| crystal | symmetry | system | functional | remark | result |
|---|---|---|---|---|---|
| bare α-Al2O3 (0001) substrate | - | surface Al atom (bonded to 3 O, and to N of the adsorbate; 0.4 Å above the adsorbate-free surface's top heavy atom) beside reacted trisilylamine (split into H8NSi3 (on Al and O) and H (on Al)), adsorbed at an areal density of 0.73/nm² | HSE06 ΔSCF on r²SCAN+rVV10 geometries | its lab check passed, but had no case like this; its calibration, in a metal, may not carry over; other products may be lower | Al 2p3/2 binding energy (referenced to the vacuum level of the adsorbate-free surface, calibrated to one measured line) 78.44 eV |
| 4H-SiC | - | interstitial potassium diffusion, path: the lowest for long-range travel within one plane, charge +1 | r2SCAN | depends on the cell's size; not checked against measurements | lowest principal value of the elastic dipole difference, saddle point minus orientation-averaged ground state (positive = expansive) -5.3 eV; intermediate principal value of the saddle-point elastic dipole tensor relative to the orientation-averaged ground state (positive = expansive) -3.9 eV; largest principal value of the saddle-point elastic dipole tensor relative to the orientationally averaged ground-state dipole tensor (positive for lattice expansion) 11.1 eV |
| chlorine-on-oxygen substitutional defect in amorphous indium-gallium-zinc oxide (In:Ga:Zn molar ratio of 2:1:1) | - | O site with Ga, Zn and In neighbors at 1.84, 1.86 and 2.14 Å in the pristine host, Fermi level at the CBM, relative to ½Cl2 and ½O2 | HSE06 (relaxed in HSE06) | a learned potential made the glass; not checked against measurements; one site in one model | formation energy in charge state -1 2.59 eV |
| rutile GeO2 | P42/mnm | Mo on Ge's site, in its lowest form at each charge | r2SCAN | not checked against measurements | trace of the relaxation volume tensor for q = +1, E_F at the VBM 5.5 Å³; relaxation volume in charge state +1 with the Fermi level at the conduction band minimum 13.8 Å³ |